Calculated properties

Formula; Space group; System; Method; Remark; Result
clean (110) facet of W; -; reaction SiMe2(C2H4CF3)(NMe2) → SiC6H13NF3* + CH3* (SiMe2(C2H4CF3)(NMe2) = (dimethylamino)dimethyl(3,3,3-trifluoropropyl)silane), at a gas pressure of 10 Pa, in a 1.13 nm² simulation cell; transition-state theory on r²SCAN+rVV10; "this method missed its lab check on sticking probabilities; with estimated vibrations"; "log10 of the attempt frequency for reaction from the adsorbed state in s⁻¹ at 250 °C 12.3; common logarithm of the forward reaction rate coefficient (per second, from the adsorbed state) at 250 °C 5.2"
gas-phase reaction Sn(acnac)2 → Sn(acnac) + acnac; -; acnac: 4-methylamino-3-penten-2-onato; a collision-limit estimate on ωB97M(2)//PBE0-D3(BJ); not checked against measurements; "common logarithm of an upper bound on the high-pressure-limit rate constant in s⁻¹ at 200 °C -14.9; common logarithm of an upper bound on the high-pressure-limit rate constant in s⁻¹ at 300 °C -8.6; common logarithm of an upper bound on the high-pressure-limit rate constant in s⁻¹ at 400 °C -4.1"
indium gallium zinc oxide; P2/m, no. 10; substitutional Al on the Zn site paired with substitutional Li on the Zn site, Ga and Zn ordered in rows, charge 0, atom: Li with 5 O at 1.94 to 2.47 Å, part of the defect; r²SCAN ΔSCF; such values missed their lab check, which had only other elements; "Li 1s core-level shift with respect to Li_Zn in the -1 charge state 0.41 eV; initial-state Li 1s binding-energy shift with respect to the Li_Zn defect with charge -1 0.40 eV; final-state relaxation contribution to the Li 1s BE shift (reference: Li on the Zn sublattice at charge -1) 0.01 eV"
Mo(110) with a terrace O density of 8.0 per nm²; -; etch step *MoO2 + *O → MoO3(g) (the Mo is an adatom, and takes O from the terrace), 1.12 nm² surface cell; rev-vdW-DF2//r²SCAN+rVV10; "not checked against measurements; a higher saddle may lie on the way; the saddle may be that of another motion"; "Ea 0.60 eV; reverse barrier from the adsorbed products 0.25 eV; overall energy barrier, desorption included (largest energy rise from any state to any later state) 5.12 eV"
copper; Fm-3m, no. 225; bound vacancy–argon pair, Ar coordinated by 12 Cu, vacancy formation energy included, referenced to Ar gas; r2SCAN; not checked against measurements; "energy of solution ΔE_sol (ZPE not included) 6.02 eV; ZPE-corrected solution energy 6.05 eV"
silicon dangling bond backed by one germanium, one oxygen and one silicon atom near the interface of HfO₂/SiO₂ on Si₀.₇₅Ge₀.₂₅(001) strained to the silicon lattice; -; 0.6 Å into the Si0.75Ge0.25 from interface 1, the upper (001) face of Si0.75Ge0.25 against SiO2, total charge -1, reaction: Si-H + H in a bond of the channel → bare Si + H2; r2SCAN; "one path at one site in one model; the bonds that change differ from those named; an end point may not be fully relaxed; the path dips below its end; the same calculation in HSE06 missed its lab check"; energy of the final state relative to the neutral dangling bond alone, H2 in the gas and an electron at the conduction edge of Si0.75Ge0.25 0.02 eV
beta-gallium sesquioxide; C2/m, no. 12; substitutional Os on the Ga site, most stable configuration of each charge state; HSE06; "the supercell may bias an open shell's anisotropy; not checked against measurements"; "hydrostatic strain-induced shift in formation energy for charge state q = +2 at ΔV/V = -1.5%, with EF at the valence band maximum 68 meV; hydrostatic strain-induced shift in formation energy for charge state q = +2 at ΔV/V = +1.5%, with EF at the valence band maximum -67 meV; strain-induced shift in formation energy under -2% in-plane biaxial strain on (001), q = +2, EF = E_VBM 91 meV; strain-induced shift in formation energy under +2% in-plane biaxial strain on (001), q = +2, EF = E_VBM 81 meV; formation energy relative to the unstrained crystal at -1% strain under [100] uniaxial stress, charge +2, Fermi energy at the valence band edge -11 meV; formation energy relative to the unstrained crystal at +1% strain under [100] uniaxial stress, charge +2, Fermi energy at the valence band edge 13 meV"
scandium trialuminide; Pm-3m, no. 221; free-standing (111) slab, 3.07 nm thick,, slab of 13 atomic layers, ordered N adlayer (3.5 atoms/nm²) on the top surface, 300 K, transport along [10-1]; PBEsol on rescaled r²SCAN geometries; not checked against measurements; "ballistic conductance per unit width at E − EF = -0.2 eV 14.3 G₀/nm; ballistic conductance per unit width at E − EF = -0.1 eV 14.1 G₀/nm; ballistic conductance per unit width at E − EF = +0.1 eV 14.0 G₀/nm; ballistic conductance per unit width at E − EF = +0.2 eV 14.0 G₀/nm"
monoclinic hafnium(IV) oxide; -; substitutional B on the Hf site, net magnetization 1 μB (q = 0), 0 μB (q = -1); HSE06; it has rearranged away from the named sites; "mass-weighted lattice relaxation ΔQ between the 0 and -1 charge states 3.20 amu^½ Å; largest shift in atomic position between the relaxed 0 and -1 charge states 0.19 Å"
neutral Tc atom interacting with a neutral W atom in vacuum; -; lowest state found, referenced to the free atoms; scalar-relativistic PBE0; "not checked against measurements; lacks spin-orbit coupling, which matters here"; "potential energy of interaction with the atoms 1.1 Å apart 127.1 eV; potential energy of interaction with the atoms 1.2 Å apart 74.12 eV; potential energy of interaction with the atoms 1.3 Å apart 41.77 eV; potential energy of interaction with the atoms 1.4 Å apart 22.09 eV; potential energy of interaction with the atoms 1.5 Å apart 10.33 eV; potential energy of interaction with the atoms 1.6 Å apart 3.537 eV"
Cu(111) (clean) vs. a-Al₂O₃ (7.2 OH nm⁻²); -; initial uptake of Hf(NO3)4 with no inhibitor, under 10 Pa of precursor; transition-state theory on r²SCAN+rVV10 (no better than guessing on published processes); "this method missed its lab check on sticking probabilities; first steps on ideal surfaces, not a film's selectivity; one patch of a glass that a learned potential made; the slab has a lower form; this approach missed its lab check on selectivity; uptake on Al2O3 may be too high; uptake on Cu(111) may be too high"; "orders of magnitude by which uptake on Cu(111) is faster than on Al₂O₃ at 150 °C 0.0; orders of magnitude by which uptake on Cu(111) is faster than on Al₂O₃ at 250 °C 0.0; orders of magnitude by which uptake on Cu(111) is faster than on Al₂O₃ at 350 °C 0.0"
gas-phase reaction HCl + SiH3OSiOSiH3 → SiHCl(OSiH3)2; -; "second reactant: a molecular model of a twofold Si, which is a silylene; surface modeled: silica"; ωB97X-D3(BJ); -; reaction-centre Si charge in the product by Hirshfeld partitioning 0.50 e
HfI₂ on Si-terminated HfSi(210) (b < c < a setting); -; -; RPBE//rev-vdW-DF2; the same calculation in rev-vdW-DF2 missed its lab check; formation energy w.r.t. Hf(s) + HI(g) + H₂(g) -3.31 eV
a-SiO₂ with a surface OH coverage of 4.1 per nm²; -; "reaction [C2H3O2]* + Ru(chd)(CO)3 → [C2H3O2]Ru(chd)(CO)2* + CO (Ru(chd)(CO)3 = tricarbonyl(1,3-cyclohexadiene)ruthenium) at a full inhibitor layer of acetic acid (bound by AcOH + OH* → C2H3O2* + H2O; 3.4 per nm²), less one molecule per cell,, 1.45 nm² supercell"; rev-vdW-DF2//r²SCAN+rVV10; "not checked against measurements; one patch of a glass that a learned potential made; the slab has a lower form"; "energy of the adsorbed products relative to the separated reactants 0.75 eV; reaction energy from the separated reactants to the separated products 0.97 eV"
Cl-terminated Si(100)-(2×1) (one Cl per dimer atom); -; "F atom (in F4Hf; bonded to Hf; one of 3 alike) of reacted HfF4 (turned into ClF4Hf (with Cl from the slab, on Si)), areal coverage of 0.85 per square nanometer"; r²SCAN+rVV10; other products may be lower; "internuclear distance of the fluorine-hafnium bond 1.89 Å; vertical distance above the highest heavy atom of the adsorbate-free surface 1.4 Å"
HfF4(100); -; reaction Hf(CH3)3* + F* → Hf vacancy + HfF(CH3)3(g) at a top Hf atom (originally bonded to 6 F), 1.52 nm² cell; rev-vdW-DF2//r²SCAN+rVV10; not checked against measurements; energy to desorb the etch product 1.82 eV